{"formula": "Fe₆Co₅Ni", "case": "(101̄0) surface slab, film thickness ~10 Å, {211}-oriented with respect to the parent cubic axes", "xc": "HSE06 hybrid DFT", "calculated band-gap energy [eV]": 0.0}
{"formula": "In4AlN5", "sg": "I-4m2", "case": "(100) surface, 5.1 Å film", "xc": "HSE12", "remark": "doubtful: the cells may differ in a second way, such as a distortion that only some of them made, so their differences needn't come from the stated change", "calculated band-gap energy [eV]": 1.6}
{"formula": "C14 Laves phase CaCd₂", "xc": "HSE06 hybrid DFT", "calculated band-gap energy [eV]": 0.0}
{"formula": "scheelite-type lutetium lithium fluoride", "xc": "HSE06 hybrid DFT", "calculated band-gap energy [eV]": 10.0, "measured": "band gap 10.4 eV (scheelite, single crystal)"}
{"formula": "Au₂AlGaS₄", "sg": "I222", "xc": "DD-RSH-CAM", "calculated band-gap energy [eV]": 2.5}
{"formula": "ScZrRuIr (110) surface", "sg": "F4̄3m", "case": "9.1 Å thick", "xc": "HSE06 hybrid DFT", "calculated band-gap energy [eV]": 0.0}
{"formula": "Ba3SrCu2Si4O14", "sg": "Cm", "xc": "r²SCAN0", "calculated band-gap energy [eV]": 5.3}
{"formula": "VWFe2", "sg": "P4/mmm", "case": "(110) surface, 7.8 Å film", "xc": "HSE06 hybrid DFT", "calculated band-gap energy [eV]": 0.0}
{"formula": "Zn₂SnGeAs₄", "sg": "I4̄", "xc": "HSEsol", "calculated band-gap energy [eV]": 1.0}
{"formula": "Na₂CdSiSe₄", "sg": "I4̄", "xc": "HSE06 hybrid DFT", "calculated band-gap energy [eV]": 3.0}
{"formula": "Pd3In", "sg": "Pm-3m", "case": "(311) surface, 3.6 Å film", "xc": "HISS", "calculated band-gap energy [eV]": 0.0}
{"formula": "Mn₃Ga", "sg": "P6₃/mmc", "xc": "HSE12s", "remark": "not the ground state", "calculated band-gap energy [eV]": 0.0, "measured": "Mn3Ga (tetragonal DO22, I4/mmm): band gap 0 eV (a metal, no gap)"}
{"formula": "BeZnTeS", "sg": "Cm", "xc": "DD-RSH-CAM", "calculated band-gap energy [eV]": 2.6}
{"formula": "EuPd₃", "case": "(111) surface slab, thickness ≈ 7 Å, La substituted for the outermost Eu", "xc": "HSE06 hybrid DFT", "calculated band-gap energy [eV]": 0.0}
{"formula": "Mg₃RhAg₂", "case": "(101) surface slab, film thickness ~9 Å, plane indexed on the ordered lattice", "xc": "PBEsol+DMFT", "calculated band-gap energy [eV]": 0.0}
{"formula": "Ca3Al2Ge4", "sg": "C2/m", "case": "(110) surface, 3.8 Å film", "xc": "HSE06 hybrid DFT", "calculated band-gap energy [eV]": 0.5}